Computed values

With rev-vdW-DF2, we obtain for ZnEt2 adsorbed on Mo(110), with half a layer of O in threefold hollows (2×1) (coverage 0.89 per nm², intact) (remark: at best metastable, as a reacted form is lower in r2SCAN+rVV10) a shortest bond from adsorbate Zn to surface Mo of 2.73 Å.